HfO₂(001) (monoclinic, clean surface), surface Hf atom (bonded to 5 O, and to Cl of the adsorbate; 1.2 Å below the adsorbate-free surface's top heavy atom; one of 2 alike) beside reacted AlCl3 (split into AlCl2 (on Hf and O) and Cl (on Hf)), θ = 0.95 nm⁻² by PBEsol ΔSCF on r2SCAN+rVV10 geometries (remark: its lab check passed, but had no case like this; the surface is metastable, as it has a lower form; other products may be lower; less sure for a transition metal in a compound) -> binding energy offset of the hafnium 4f7/2 photoemission peak from the substrate's own peak 0.10 eV
Ru(0001)-(2×2) with 0.25 ML of O in hcp sites, Hf atom (bonded to O and 11 C, and to O of the surface) of intact adsorbed Hf(MeCp)2Me(OMe), θ = 0.57 nm⁻² by RPBE ΔSCF on r2SCAN+rVV10 geometries (remark: not checked against measurements; at best metastable, as a reacted form is lower; less sure for a transition metal in a compound) -> core-level Hf 4f7/2 binding-energy shift (relative to Hf bonded to O and 11 C in gaseous Hf(MeCp)2Me(OMe), after adding the adsorbate-free surface's work function) 0.17 eV
amorphous Al₂O₃ with a surface OH density of 7.2 nm⁻², Hf atom (bonded to 4 N, and to O of the surface) of intact adsorbed Hf(NEt2)4, θ = 0.45 nm⁻² by HSE06 ΔSCF on r2SCAN+rVV10 geometries (remark: not checked against measurements; one small patch, and a learned potential made the glass; the surface is metastable, as it has a lower form; at best metastable, as a reacted form is lower; less sure for a transition metal in a compound) -> core-level Hf 4f7/2 binding-energy shift (relative to Hf bonded to 4 N in gaseous Hf(NEt2)4) -0.54 eV
bare AlN (101̄0) substrate, Hf atom (in C9H24HfN3; bonded to 3 N, and to 2 N of the surface) of reacted Hf(NEtMe)4 (split into C9H24HfN3 (on Al and N) and C3H8N (on Al)), θ = 0.59 nm⁻² by r2SCAN ΔSCF on r2SCAN+rVV10 geometries (remark: not checked against measurements; other products may be lower; less sure for a transition metal in a compound) -> Hf 4f7/2 binding energy shift relative to Hf bonded to 4 N in gas-phase Hf(NEtMe)4 1.15 eV, initial-state contribution to the Hf 4f7/2 core-level shift relative to Hf bonded to 4 N in gaseous Hf(NEtMe)4 2.40 eV, final-state effect on the Hf 4f7/2 core-level binding-energy shift relative to Hf bonded to 4 N in gas-phase tetrakis(ethylmethylamido)hafnium (TEMAH) -1.25 eV
diamond(100)-2×1, clean, symmetric-dimer model, Hf atom (bonded to 4 Cl, and to C of the surface) of intact adsorbed HfCl4, θ = 0.99 nm⁻² by PBEsol ΔSCF on r2SCAN+rVV10 geometries (remark: not checked against measurements; a lower magnetic state wasn't used; less sure, as electrons probably drifted into a level that the hole pulls down; less sure for a transition metal in a compound) -> XPS chemical shift of Hf 4f7/2 vs. Hf bonded to 4 Cl in HfCl₄(g) -1.73 eV
bare In0.5Ga0.5As(110), Hf atom (bonded to 4 Cl, and to As of the surface) of intact adsorbed HfCl4, coverage 0.69 per nm² by PBEsol ΔSCF on r2SCAN+rVV10 geometries (remark: not checked against measurements; the alloy is an ordered stand-in; less sure, as electrons probably drifted into a level that the hole pulls down; less sure for a transition metal in a compound) -> XPS chemical shift of Hf 4f7/2 vs. Hf bonded to 4 Cl in HfCl₄(g) -2.44 eV
hydroxylated monoclinic ZrO2(-111), with 4.5 bridging OH per nm², Hf atom (in C10H10ClHf; bonded to Cl and 10 C, and to O of the surface) of reacted HfCp2Cl2 (split into C10H10ClHf (on O) and Cl (on Zr)), coverage 0.75 per nm² by PBEsol ΔSCF on r2SCAN+rVV10 geometries (remark: not checked against measurements; other products may be lower; less sure for a transition metal in a compound) -> core-level Hf 4f7/2 binding-energy shift (relative to Hf bonded to 2 Cl and 10 C in gaseous HfCp2Cl2) -0.67 eV
β-Si₃N₄(0001) surface with 6.0 NH₂ and 6.0 NH groups per nm², Hf atom (in a molecule with no bond to the surface; bonded to 4 O) of intact adsorbed Hf(OtBu)4, θ = 0.67 nm⁻² by r2SCAN ΔSCF on r2SCAN+rVV10 geometries (remark: not checked against measurements; less sure for a transition metal in a compound) -> core-level Hf 4f7/2 binding-energy shift (relative to Hf bonded to 4 O in gaseous Hf(OtBu)4) -0.36 eV, initial-state part of the Hf 4f7/2 shift (relative to Hf bonded to 4 O in gaseous Hf(OtBu)4) 0.31 eV, final-state (screening) part of the Hf 4f7/2 shift (relative to Hf bonded to 4 O in gaseous Hf(OtBu)4) -0.67 eV